{"compound": "an O vacancy in amorphous InGaZnO4 (cooled at 3 K/ps)", "system": "168-atom sample no. 1", "method": "DD-PBE0 + transition-state theory with r2SCAN prefactors", "remark": "a learned potential made the glass; not checked against measurements; the highest saddle's energy is only estimated", "log10 D (cm²/s) at 100 °C, q = +2": -22.1, "log10 D (cm²/s) at 200 °C, q = +2": -17.5, "log10 D (cm²/s) at 300 °C, q = +2": -14.5, "log10 D (cm²/s) at 400 °C, q = +2": -12.4}